DFT results

formula; method; remark; log₁₀ of the charge carried by compensating defects in e per cm³
Li-doped SnO (10^19.15 cm⁻³) grown at 540 °C with an anion share of 1; VASP (PBEsol); an upper limit; 12
zinc-doped GaP with a dopant concentration of 10^17.2 cm⁻³, annealed at 500 °C after growth at 900 °C, an anion share of 0.3 and a hydrogen partial pressure of 10^−2 bar; our DFT code (r2SCAN); an upper limit; 12
Li-doped ZnTe (10^17.25 cm⁻³) grown at 600 °C with an anion share of 1; our DFT code (r2SCAN); an upper limit; 12
Nb-doped MoSe2 (10^20.6 cm⁻³) grown at 1100 °C with an anion share of 0.8; HSE06 defect energies with mass action; an upper limit; 12
Si with 10% Ge, doped with 10^19.55 cm⁻³ B, grown at 650 °C; VASP (PBEsol); an upper limit; 12
Nb-doped WS2 (10^20.55 cm⁻³) grown at 1100 °C with an anion share of 0.88; our DFT code (r2SCAN); an upper limit; 12
Ta-doped WSe2 (10^17.1 cm⁻³) grown at 1100 °C with an anion share of 0.3; VASP (PBEsol with hybrid band edges); an upper limit; 12
GaAs–GaP alloy (40% GaP) doped with Be to 10^15.4 cm⁻³ and grown at 600 °C at anion share 0.7; our DFT code (r2SCAN); an upper limit; 12